crystal, symmetry, case, theory, remark, result
hexagonal TiPdAs, "P-62m, #189", -, r²SCAN+SOC, -, D(E) averaged from about 0.2 eV below to about 0.2 eV above E_F 0.508 states/eV per atom; maximum local spin moment 0.603 μ_B; maximum on-site orbital magnetic moment (absolute value) 0.001 μ_B
rhombohedral NaGeCl3, "R3c, #161", -, r2SCAN, -, unit-cell parameter a 7.183 Å; unit-cell parameter c 20.03 Å; density 2.248 g/cm^3; average nearest-neighbor distance ⟨d_NN⟩ 2.450 Å; minimum distance from Cl to its nearest neighbors 2.374 Å; maximum first-shell bond length around chlorine 2.374 Å
tetragonal CaAuZn2Si, "I4mm, #107", under uniaxial strain of -2.4% in the [100] direction, r2SCAN, -, calculated band gap 0.0 eV
hexagonal Mo2Co3Ni, "P-6m2, #187", -, r2SCAN, doubtful, lowest q = 0 optical phonon frequency ν_opt (minus sign if imaginary) 67.29 1/cm
trigonal Li3Ag2AuAt6, "P31m, #157", -, N12, -, atomic volume 37 Å3/atom
monoclinic ordered Bi2S0.5Se2.5, "C2/m, #12", -, PET-MAD-S 1.6 (machine-learned potential), -, atomic volume 30 Å3/atom
tetragonal ordered GaP0.75Sb0.25, "I-42m, #121", -, r²SCAN0, -, calculated band gap 2.4 eV
tetragonal Rh3Zn, "P4/mmm, #123", -, HSE12, -, calculated band gap 0.0 eV